Computed values

Compound, Space group, System, Method, Result
Mo3 Nb1 S8, "Pmm2, no. 25", +1.5% strain applied along the [001] axis, r2SCAN+D3(BJ), length of lattice vector a 3.203 Å; lattice constant b 12.14 Å; c lattice constant 5.654 Å; crystallographic density D_x 4.812 g/cc; mean distance to the closest neighbouring atom 2.412 Å; shortest Nb–neighbor distance in the first coordination shell 2.433 Å
Hf3 O8 Sn1, "P-4m2, no. 115", pressure: 6 GPa, r²SCAN, calculated band gap E_g 3.43 eV